Computed values

Calculations on Cl4K2Mg (I4/mmm) with DFT-r2SCAN yield an ε_elec from r2SCAN of 2.47.
Calculations on P6Sn2Sr5 (Pbam) with DFT-r2SCAN yield an ε_elec from r2SCAN of 8.54.
Calculations on Mg3GeSe4 (I4/mmm) with DFT-r2SCAN yield an ε_elec from r2SCAN of 13.41.
With DFT-r2SCAN, we obtain for Cs2HgPo4Sn (I-42m) an ε_elec from r2SCAN of 8.81.
With DFT-r2SCAN, we obtain for KTaF6 (Fm-3m) an ε_elec from r2SCAN of 1.68.
With DFT-r2SCAN, we obtain for AsNaS2 (P21/c) an ε_elec from r2SCAN of 5.27.
Calculations on rhombohedral AlBiO3 (R3c) with DFT-r2SCAN yield an ε_elec from r2SCAN of 5.43.
Calculations on BaHPZn (P4/nmm) with DFT-r2SCAN yield an ε_elec from r2SCAN of 7.49.
With DFT-r2SCAN, we obtain for As4ClLiO6 (R-3m) an ε_elec from r2SCAN of 3.83.
Calculations on FO7Ta3 (Cmmm) with DFT-r2SCAN yield an ε_elec from r2SCAN of 5.10.
With DFT-r2SCAN, we obtain for elpasolite F6NaRb2Y (Fm-3m) an ε_elec from r2SCAN of 2.06.
Calculations on AuF4Li (P4/mcc) with DFT-r2SCAN yield an ε_elec from r2SCAN of 2.31.
With DFT-r2SCAN, we obtain for LiO3P (P4122) an ε_elec from r2SCAN of 2.14.
With DFT-r2SCAN, we obtain for K2BiScTe4 (R-3m) an ε_elec from r2SCAN of 8.53.
With DFT-r2SCAN, we obtain for SrHf(BO3)2 (R-3) an ε_elec from r2SCAN of 3.13.
With DFT-r2SCAN, we obtain for cubic Hf3N4 an ε_elec from r2SCAN of 10.09.
Calculations on K2SrP4O12 (I-4) with DFT-r2SCAN yield an ε_elec from r2SCAN of 2.35.
With DFT-r2SCAN, we obtain for LiZnP (F-43m) an ε_elec from r2SCAN of 8.81.
With DFT-r2SCAN, we obtain for Ag7F15Zr (Cm) an ε_elec from r2SCAN of 6.07.
Calculations on LuSeF (P63/mmc) with DFT-r2SCAN yield an ε_elec from r2SCAN of 5.08.
Calculations on beta-NaO3V with DFT-r2SCAN yield an ε_elec from r2SCAN of 3.26.
Calculations on ordered CsSr0.5Ca0.5Br3 (Fm-3m) with DFT-r2SCAN yield an ε_elec from r2SCAN of 2.80.
With DFT-r2SCAN, we obtain for BeF4Mg (I-4) an ε_elec from r2SCAN of 1.54.
Calculations on FGaO4S (Cm) with DFT-r2SCAN yield an ε_elec from r2SCAN of 2.49.